Computed values

When the (221) facet of cubic Fe3Si [Pm-3n] is calculated with r2SCAN, the surface energy γ is 2.3 J/m^2.